Relaxed structures from a DFT study of interstitial O at the threading screw (c-type) dislocation in AlN (P63mc)

They can include metastable forms and reference structures, such as a clean host or a free molecule. Learned potentials proposed many of the starting structures, and made any amorphous part.

The defect in the dipole's cell (Al336N336O), relaxed in r2SCAN:
673
Lattice="17.0646 -18.8737 2.4891 20.2065 18.8737 -2.4891 0 0 9.9566" pbc="T T T"
N 26.645 11.671 -1.421
N 17.365 11.696 -1.338
N 15.813 14.381 -1.335
N 20.453 11.699 -1.212
N 23.552 11.689 -1.24
N 18.9 14.419 -1.115
N 22.005 14.403 -1.06
Al 14.232 9.901 -1.023
Al 26.672 9.869 -0.875
Al 15.801 7.231 -0.822
Al 17.345 9.902 -0.77
Al 15.783 12.58 -0.838
N 20.452 17.112 -0.815
Al 25.12 7.175 -0.744
Al 20.449 9.894 -0.657
Al 23.561 9.882 -0.693
Al 25.119 12.571 -0.681
Al 17.345 4.509 -0.55
Al 18.896 7.199 -0.645
Al 22.006 7.191 -0.618
Al 18.892 12.597 -0.634
Al 22.006 12.583 -0.582
Al 20.449 4.501 -0.457
Al 23.571 4.491 -0.507
Al 17.322 15.292 -0.537
Al 20.449 15.28 -0.405
Al 18.899 1.811 -0.22
Al 22.013 1.807 -0.204
O 31.617 1.993 -0.201
N 4.927 4.507 -0.115
Al 23.527 -0.88 0.142
Al 1.829 0.88 0.075
Al 4.913 0.879 0.081
Al 36.018 0.874 0.117
N 7.989 4.616 0.093
Al 14.115 -0.923 0.202
Al 7.95 0.924 0.245
Al 32.928 0.88 0.194
N 9.34 2.077 0.171
N 32.878 4.525 0.197
N 27.996 -2.03 0.269
Al 26.591 -0.901 0.34
N 9.602 7.21 0.403
Al 15.767 -3.58 0.498
Al 6.466 3.595 0.475
N 11.157 9.894 0.548
N 11.068 -4.509 0.598
Al 25.085 -3.589 0.555
N 11.163 4.509 0.588
N 29.794 -4.497 0.671
Al 29.619 -1.149 0.736
N 29.155 0.91 0.679
Al 11.068 1.497 0.673
N 29.745 4.41 0.675
Al 12.665 -3.533 0.824
Al 7.986 6.351 0.806
N 12.713 7.21 0.761
Al 26.608 -6.331 0.905
Al 31.398 3.53 0.881
Al 9.455 3.774 0.88
N 28.202 7.156 0.879
N 14.261 9.907 0.879
Al 28.107 -3.722 0.971
N 12.873 1.965 1.039
N 26.64 9.859 1.024
N 7.98 -4.495 1.051
N 31.431 -1.84 1.094
N 26.629 4.455 1.134
N 14.281 4.559 1.1
N 15.817 7.218 1.078
N 17.36 9.913 1.13
N 15.803 12.621 1.059
Al 11.132 -6.293 1.176
N 9.565 -1.744 1.217
Al 11.122 6.309 1.168
N 25.089 7.172 1.153
N 20.45 9.9 1.244
N 23.545 9.889 1.207
N 25.095 12.586 1.222
Al 9.575 -9.001 1.315
Al 29.742 -6.282 1.273
N 4.903 -4.483 1.339
N 17.342 4.479 1.349
Al 29.791 6.231 1.271
N 18.899 7.19 1.255
N 21.995 7.183 1.284
Al 12.675 9.005 1.319
N 18.903 12.618 1.265
N 21.999 12.601 1.318
N 20.437 4.477 1.444
N 23.54 4.469 1.396
N 17.344 15.332 1.354
Al 8.018 -6.31 1.547
Al 9.566 -3.625 1.507
N 6.434 -1.782 1.521
Al 28.228 8.956 1.462
Al 14.223 11.699 1.469
N 20.45 15.306 1.493
Al 31.282 -3.591 1.61
N 34.392 -1.721 1.601
N 28.016 1.649 1.604
N 25.035 1.748 1.609
N 15.763 1.75 1.586
Al 28.185 3.546 1.601
Al 12.705 3.685 1.56
Al 26.664 6.271 1.638
Al 14.237 6.35 1.577
Al 15.786 9.016 1.62
N 3.354 -1.773 1.657
N 18.869 1.771 1.68
N 21.965 1.77 1.696
Al 25.107 8.97 1.716
Al 26.655 11.637 1.66
Al 17.331 11.706 1.739
Al 15.749 14.413 1.715
Al 17.332 6.303 1.816
Al 18.889 8.998 1.798
Al 21.998 8.989 1.833
Al 23.554 11.678 1.836
Al 6.47 -3.616 1.909
Al 15.769 3.61 1.919
Al 20.44 6.296 1.917
Al 23.552 6.288 1.867
Al 20.441 11.693 1.863
N 17.297 -0.93 1.999
N 20.417 -0.924 1.997
N 23.523 -0.938 2.048
N 1.811 0.923 1.975
N 4.912 0.926 1.986
N 35.963 0.935 2.012
Al 25.097 3.586 1.98
Al 18.875 14.396 1.958
Al 21.999 14.378 2.016
Al 3.359 -3.605 2.066
N 14.09 -0.978 2.122
N 7.953 0.935 2.109
N 32.736 1.015 2.101
Al 18.877 3.604 2.083
Al 21.986 3.6 2.102
N 26.585 -0.983 2.227
Al 7.888 -0.892 2.217
Al 32.758 -0.909 2.215
Al 10.674 -0.724 2.198
Al 14.131 0.947 2.192
N 18.888 -14.372 2.319
N 18.868 -3.611 2.269
N 21.98 -3.615 2.296
Al 4.899 -0.916 2.327
Al 17.308 0.911 2.344
Al 20.439 17.07 2.257
N 15.777 -14.364 2.403
N 20.429 -6.295 2.447
N 15.749 -3.619 2.393
Al 1.803 -0.911 2.362
Al 35.954 -0.906 2.356
Al 26.443 0.824 2.374
Al 20.414 0.91 2.384
Al 23.493 0.903 2.384
N 10.977 0.992 2.431
N 6.482 3.619 2.381
N 17.33 -11.683 2.506
N 20.437 -11.678 2.48
N 18.879 -8.987 2.519
N 17.319 -6.298 2.495
N 25.088 -3.637 2.459
Al 29.261 0.587 2.49
N 23.529 -11.647 2.604
N 15.773 -8.999 2.629
N 21.984 -8.979 2.557
N 23.541 -6.307 2.551
N 14.219 -11.669 2.682
N 25.1 -8.998 2.741
N 14.207 -6.343 2.69
N 12.636 -3.686 2.73
Al 15.737 -1.768 2.733
Al 18.863 -1.781 2.676
Al 21.968 -1.786 2.704
N 29.675 -1.109 2.746
Al 3.366 1.78 2.663
N 9.559 3.696 2.739
N 8.03 6.327 2.706
Al 20.438 -15.296 2.845
N 26.642 -6.336 2.804
N 28.173 -3.727 2.839
Al 25.05 -1.81 2.849
Al 6.444 1.783 2.767
Al 34.399 1.777 2.752
N 31.312 3.661 2.785
Al 17.344 -15.293 2.858
N 12.643 -9.001 2.882
Al 20.424 -4.479 2.926
Al 14.258 -15.29 3.019
Al 18.889 -12.595 3.025
N 11.081 -11.701 2.989
Al 17.326 -4.478 2.973
Al 23.521 -4.491 3.023
Al 9.499 1.85 3.04
Al 4.918 4.484 2.961
Al 15.793 -12.59 3.124
Al 21.98 -12.587 3.076
Al 17.341 -9.895 3.141
Al 20.432 -9.887 3.108
Al 18.882 -7.183 3.075
Al 21.974 -7.179 3.108
N 11.084 -6.312 3.077
N 11.163 6.282 3.068
Al 23.517 -9.871 3.227
N 9.536 -9.006 3.214
Al 15.793 -7.203 3.194
N 29.779 -6.281 3.175
Al 14.241 -4.542 3.177
Al 28.125 -1.914 3.209
Al 7.984 4.524 3.224
Al 32.914 4.537 3.234
N 29.742 6.273 3.173
N 12.712 8.981 3.22
Al 14.239 -9.886 3.32
Al 25.067 -7.203 3.291
Al 26.592 -4.538 3.312
Al 12.725 -1.963 3.318
Al 12.694 -12.575 3.369
N 7.958 -6.341 3.448
N 9.424 -3.733 3.376
Al 31.368 1.955 3.405
N 28.195 8.971 3.363
N 14.265 11.688 3.367
Al 26.636 -9.874 3.479
Al 12.68 -7.209 3.475
N 31.294 -3.513 3.513
N 12.672 3.525 3.458
N 28.056 3.708 3.48
N 14.251 6.279 3.472
N 26.605 6.319 3.54
Al 9.57 7.198 3.474
N 15.808 8.987 3.518
Al 11.124 -9.912 3.618
Al 28.186 -7.184 3.592
N 25.08 8.988 3.617
Al 11.126 9.896 3.629
N 17.359 11.698 3.636
N 26.637 11.658 3.562
N 15.819 14.414 3.603
Al 11.101 -4.522 3.663
Al 11.079 4.502 3.686
Al 29.736 4.486 3.743
N 17.346 6.275 3.715
N 18.901 8.986 3.697
N 21.994 8.986 3.735
N 23.548 11.695 3.737
Al 9.568 -7.222 3.833
Al 29.709 -4.496 3.771
N 6.43 -3.584 3.819
N 10.963 -1.379 3.796
N 15.785 3.566 3.81
N 20.44 6.278 3.817
N 23.53 6.277 3.769
N 20.452 11.697 3.765
N 25.058 3.57 3.89
Al 12.666 7.199 3.851
Al 28.217 7.183 3.945
N 18.906 14.408 3.861
N 22.01 14.403 3.917
N 3.341 -3.577 3.965
N 29.633 1.407 3.971
N 18.88 3.576 3.981
N 21.971 3.573 4.002
Al 14.227 9.898 3.957
N 7.907 -0.875 4.064
N 32.761 -0.819 4.123
N 14.122 0.865 4.107
Al 26.664 9.864 4.105
Al 15.781 12.6 4.122
Al 7.968 -4.605 4.166
Al 9.288 -2.064 4.2
Al 31.022 -1.709 4.205
N 4.885 -0.882 4.226
N 35.947 -0.871 4.248
N 26.506 0.843 4.215
N 17.301 0.877 4.237
Al 14.198 4.494 4.153
Al 26.596 4.582 4.248
Al 15.776 7.201 4.155
Al 25.089 7.211 4.236
Al 17.335 9.898 4.205
N 20.473 17.106 4.158
N 1.795 -0.881 4.26
N 20.41 0.88 4.282
N 23.488 0.871 4.283
Al 12.458 1.769 4.266
Al 27.908 2.025 4.304
Al 18.881 7.197 4.331
Al 20.443 9.893 4.32
Al 23.551 9.893 4.286
Al 18.892 12.589 4.343
Al 25.119 12.574 4.297
Al 4.902 -4.511 4.417
Al 17.31 4.5 4.424
Al 21.99 7.196 4.361
Al 22.005 12.585 4.396
Al 17.339 15.276 4.436
Al 20.425 4.502 4.521
Al 23.528 4.502 4.472
N 15.801 -1.825 4.629
N 18.886 -1.811 4.575
N 21.991 -1.814 4.604
Al 34.332 -1.782 4.624
N 3.394 1.808 4.563
Al 15.703 1.806 4.605
N 34.466 1.834 4.645
Al 20.457 15.275 4.57
N 20.438 -15.264 4.745
Al 3.349 -1.812 4.741
Al 6.435 -1.815 4.657
N 25.108 -1.828 4.747
N 6.529 1.806 4.669
Al 25.026 1.808 4.737
N 17.329 -15.259 4.757
N 20.437 -4.499 4.827
Al 18.851 1.81 4.751
Al 21.956 1.809 4.782
N 14.216 -15.249 4.913
N 18.887 -12.578 4.925
N 17.33 -4.507 4.872
N 23.554 -4.508 4.926
N 9.711 1.855 4.898
N 4.951 4.498 4.863
N 15.774 -12.572 5.023
N 21.994 -12.572 4.977
N 17.335 -9.894 5.04
N 20.44 -9.884 5.009
N 18.885 -7.194 4.975
N 21.993 -7.189 5.009
N 23.545 -9.877 5.126
N 15.791 -7.227 5.092
N 14.265 -4.618 5.073
N 28.249 -1.889 5.064
Al 17.342 -0.882 5.072
Al 20.434 -0.884 5.076
Al 23.537 -0.887 5.131
Al 1.835 0.882 5.051
Al 4.947 0.877 5.069
Al 36.014 0.887 5.07
N 8.067 4.515 5.114
N 32.937 4.638 5.126
Al 17.327 -17.089 5.161
N 14.217 -9.877 5.218
N 25.104 -7.208 5.189
N 26.664 -4.535 5.205
N 12.911 -2.078 5.152
Al 14.302 -0.926 5.228
Al 8.139 0.919 5.174
N 12.664 -12.538 5.257
Al 18.887 -3.578 5.349
Al 26.699 -0.943 5.285
Al 32.981 0.921 5.256
N 31.6 2.106 5.256
Al 18.889 -14.394 5.398
N 26.671 -9.885 5.378
N 12.65 -7.213 5.377
Al 21.987 -3.581 5.375
N 9.616 7.198 5.372
Al 15.792 -14.392 5.487
N 11.094 -9.901 5.518
N 28.234 -7.197 5.492
Al 20.435 -6.277 5.527
Al 15.79 -3.596 5.459
Al 6.489 3.578 5.469
N 11.16 9.889 5.528
Al 17.345 -11.694 5.584
Al 20.436 -11.687 5.559
Al 18.89 -8.985 5.597
Al 21.981 -8.976 5.638
Al 17.342 -6.285 5.569
Al 23.535 -6.282 5.633
N 11.089 -4.512 5.563
Al 25.089 -3.59 5.55
Al 11.181 -1.502 5.649
N 11.184 4.504 5.579
N 29.735 4.489 5.643
Al 23.52 -11.671 5.692
Al 15.803 -9.001 5.709
N 9.539 -7.213 5.734
N 29.801 -4.493 5.666
N 12.709 7.197 5.748
Al 14.248 -11.672 5.755
Al 25.082 -8.988 5.821
Al 14.268 -6.352 5.783
Al 29.84 1.598 5.78
Al 9.588 3.528 5.801
Al 8.026 6.295 5.777
N 28.189 7.193 5.849
Al 26.634 -6.3 5.88
Al 12.797 -3.776 5.859
Al 28.181 -3.555 5.908
Al 31.472 3.818 5.914
N 14.262 9.894 5.856
Al 12.681 -9.002 5.958
N 9.375 -1.969 6.012
N 14.268 4.49 6.036
N 26.646 9.89 6.006
N 15.837 12.571 6.024
Al 11.127 -11.694 6.07
Al 11.13 -6.311 6.141
N 7.968 -4.561 6.071
N 28.005 1.946 6.136
N 15.81 7.197 6.051
N 25.078 7.206 6.138
N 17.365 9.891 6.105
N 31.305 -1.677 6.207
N 12.684 1.738 6.204
N 26.593 4.549 6.151
Al 11.12 6.289 6.158
Al 29.78 6.293 6.246
N 18.9 7.186 6.232
N 20.452 9.897 6.222
N 23.545 9.901 6.187
N 18.914 12.606 6.245
N 25.106 12.6 6.197
Al 9.575 -9.005 6.29
Al 29.738 -6.273 6.264
N 4.903 -4.477 6.317
N 17.341 4.482 6.327
N 21.992 7.188 6.262
Al 12.677 8.995 6.298
N 22.007 12.603 6.297
N 17.379 15.312 6.346
N 20.438 4.478 6.422
N 23.53 4.479 6.372
Al 28.229 8.984 6.442
Al 14.235 11.685 6.439
Al 8.012 -6.351 6.549
Al 9.545 -3.688 6.533
Al 31.294 -3.568 6.533
N 34.447 -1.761 6.532
N 15.813 1.778 6.509
Al 12.683 3.621 6.491
Al 14.231 6.306 6.531
N 20.471 15.303 6.47
N 3.374 -1.771 6.642
N 6.484 -1.753 6.554
N 25.061 1.767 6.622
Al 28.165 3.685 6.613
Al 26.653 6.335 6.646
Al 15.786 8.999 6.593
Al 26.677 11.677 6.639
N 18.887 1.774 6.652
N 21.982 1.772 6.682
Al 25.108 8.998 6.701
Al 17.351 11.675 6.717
Al 15.824 14.32 6.717
Al 17.333 6.302 6.794
Al 23.549 6.298 6.846
Al 18.894 8.99 6.776
Al 22.001 8.993 6.812
Al 20.453 11.688 6.843
Al 23.565 11.688 6.815
Al 6.478 -3.611 6.889
Al 15.776 3.614 6.897
Al 20.442 6.296 6.896
Al 18.907 14.382 6.94
Al 3.365 -3.603 7.047
N 17.34 -0.928 6.978
N 20.441 -0.923 6.977
N 23.553 -0.927 7.027
N 1.845 0.922 6.95
N 4.959 0.927 6.964
N 36.031 0.933 6.973
Al 25.093 3.614 6.966
Al 22.019 14.378 6.995
N 17.35 -17.057 7.057
N 14.296 -0.941 7.094
N 33.02 0.939 7.124
N 8.163 0.973 7.094
Al 18.883 3.605 7.058
Al 21.99 3.603 7.085
N 18.883 -3.61 7.249
Al 8.117 -0.95 7.162
N 26.725 -0.958 7.194
Al 32.975 -0.896 7.225
Al 30.155 -0.695 7.181
Al 11.579 0.712 7.183
Al 14.363 0.887 7.204
Al 26.653 0.944 7.234
Al 20.481 17.065 7.239
N 18.898 -14.374 7.298
N 21.994 -3.612 7.274
Al 1.825 -0.912 7.338
Al 4.939 -0.913 7.309
Al 35.997 -0.908 7.32
Al 17.347 0.913 7.319
N 15.787 -14.36 7.386
N 20.438 -6.297 7.427
N 15.772 -3.621 7.366
N 25.11 -3.617 7.447
N 11.269 -1.004 7.413
Al 20.435 0.911 7.363
Al 23.535 0.911 7.375
N 6.504 3.616 7.365
N 17.339 -11.68 7.484
N 20.448 -11.682 7.46
N 18.887 -8.989 7.498
N 21.995 -8.986 7.537
N 17.33 -6.3 7.47
N 23.551 -6.301 7.532
N 29.982 1.068 7.547
N 23.554 -11.677 7.588
N 15.784 -8.987 7.608
Al 3.397 1.78 7.637
N 14.24 -11.634 7.654
N 25.107 -9.002 7.718
N 14.224 -6.328 7.684
N 12.693 -3.701 7.718
Al 18.889 -1.781 7.659
Al 21.992 -1.782 7.681
Al 6.518 1.766 7.702
N 9.617 3.68 7.707
N 8.044 6.337 7.669
Al 17.35 -15.292 7.838
Al 20.451 -15.297 7.822
N 26.657 -6.336 7.772
N 28.218 -3.686 7.806
Al 15.809 -1.785 7.755
Al 25.112 -1.768 7.791
Al 34.533 1.792 7.767
N 31.374 3.731 7.771
N 12.649 -8.987 7.859
Al 17.34 -4.483 7.947
Al 20.436 -4.479 7.904
Al 4.931 4.478 7.942
Al 14.252 -15.271 7.981
Al 18.896 -12.595 8.003
N 11.092 -11.673 7.976
N 11.089 -6.285 8.043
Al 23.537 -4.48 8.004
Al 12.753 -1.855 8.022
Al 31.561 1.891 7.953
Al 15.799 -12.581 8.097
Al 21.991 -12.596 8.058
Al 17.347 -9.892 8.12
Al 20.439 -9.889 8.087
Al 18.89 -7.184 8.053
Al 21.984 -7.181 8.086
N 11.167 6.304 8.059
N 29.749 6.272 8.148
Al 23.531 -9.888 8.204
N 9.539 -8.98 8.192
Al 15.805 -7.196 8.18
N 29.783 -6.29 8.163
Al 14.27 -4.524 8.204
Al 8.013 4.538 8.153
N 12.716 8.993 8.197
Al 14.251 -9.864 8.3
Al 25.077 -7.203 8.264
Al 26.62 -4.536 8.255
Al 9.529 1.959 8.295
Al 32.955 4.543 8.262
N 28.198 8.964 8.343
N 14.27 11.686 8.339
Al 12.729 -12.511 8.353
Al 12.684 -7.194 8.448
N 7.998 -6.28 8.444
N 31.436 -3.677 8.414
N 9.577 -3.531 8.431
Al 28.141 -1.96 8.383
N 12.826 3.726 8.361
N 14.292 6.334 8.432
Al 26.64 -9.885 8.455
N 28.256 3.507 8.492
N 26.655 6.254 8.54
Al 9.572 7.202 8.457
N 15.821 9.004 8.494
Al 11.128 -9.886 8.599
Al 28.191 -7.188 8.575
Al 11.151 4.518 8.646
N 25.096 8.971 8.599
Al 11.125 9.894 8.606
Al 11.173 -4.504 8.661
Al 29.769 -4.493 8.731
Al 29.829 4.485 8.727
N 17.361 6.284 8.697
N 23.546 6.269 8.745
N 18.909 8.987 8.678
N 22 8.983 8.713
Al 9.585 -7.197 8.824
N 6.463 -3.568 8.78
N 29.875 -1.333 8.779
N 11.289 1.368 8.779
N 15.818 3.579 8.807
N 20.452 6.278 8.796
Al 12.683 7.214 8.817
N 3.363 -3.576 8.946
N 25.104 3.566 8.854
Al 28.236 7.173 8.938
Al 28.582 1.606 8.982
N 18.905 3.576 8.958
N 22.001 3.575 8.983
Al 8.05 -4.494 9.125
N 8.126 -0.87 9.077
N 32.961 -0.852 9.084
N 14.344 0.868 9.052
N 26.779 0.92 9.138
Al 31.516 -2.004 9.247
Al 9.792 -1.77 9.233
N 1.829 -0.882 9.238
N 4.944 -0.88 9.202
N 36.007 -0.875 9.222
N 17.364 0.879 9.218
Al 12.962 2.058 9.184
Al 26.712 4.449 9.204
Al 14.281 4.6 9.153
N 20.452 0.881 9.261
N 23.574 0.882 9.264
Al 4.934 -4.498 9.393
N 3.372 1.81 9.536
Al 6.544 -1.807 9.573
N 18.865 -1.807 9.559
N 21.982 -1.809 9.579
N 6.453 1.823 9.598
Al 15.814 1.812 9.647
N 17.345 -15.258 9.738
N 20.453 -15.264 9.722
Al 3.39 -1.81 9.712
N 15.726 -1.809 9.656
N 25.083 -1.811 9.688
Al 34.447 -1.804 9.659
Al 25.19 1.8 9.653
N 34.469 1.818 9.664
N 20.429 -4.496 9.805
N 14.238 -15.245 9.887
N 18.891 -12.574 9.903
N 17.307 -4.497 9.85
N 23.545 -4.504 9.903
N 12.544 -1.86 9.88
N 15.78 -12.562 9.998
N 21.998 -12.577 9.957
N 17.33 -9.883 10.02
N 20.438 -9.882 9.987
N 18.876 -7.188 9.954
N 21.987 -7.188 9.985
Al 17.369 -17.09 10.139
N 23.541 -9.88 10.1
N 15.767 -7.194 10.077
N 14.188 -4.518 10.095
Al 17.309 -0.879 10.061
Al 20.425 -0.882 10.053
N 14.217 -9.867 10.198
N 25.09 -7.223 10.162
N 26.623 -4.593 10.15
N 12.684 -12.533 10.252
N 12.637 -7.201 10.346
Al 18.874 -3.576 10.326
Al 18.902 -14.391 10.376
N 26.669 -9.884 10.356
Al 21.98 -3.578 10.352
Al 15.809 -14.38 10.458
Al 20.44 -11.687 10.537
N 11.095 -9.894 10.497
N 28.226 -7.2 10.477
Al 20.43 -6.274 10.504
Al 17.348 -11.686 10.562
Al 18.887 -8.98 10.576
Al 21.979 -8.976 10.614
Al 17.332 -6.275 10.552
Al 23.53 -6.283 10.606
Al 14.261 -11.661 10.743
Al 23.526 -11.672 10.661
Al 15.795 -8.981 10.689
N 9.542 -7.204 10.721
Al 25.075 -8.996 10.797
Al 14.229 -6.296 10.755
Al 12.68 -8.989 10.937
Al 11.135 -11.689 11.047
N 17.343 -17.061 12.04
